DFT results

| Formula | Case | Functional | Remark | Effective Hubbard correlation energy U of the defect at charge 0 [eV] |
|---|---|---|---|---|
| Cu_Ga point defect close to the interface of amorphous Al2O3 on amorphous InGa3Zn2O8 | 0.4 Å into the amorphous InGa3Zn2O8 from interface 1, at a site bonded to 4 O | TASK | one site in one model; includes a wider rearrangement of the stack | 2.30 |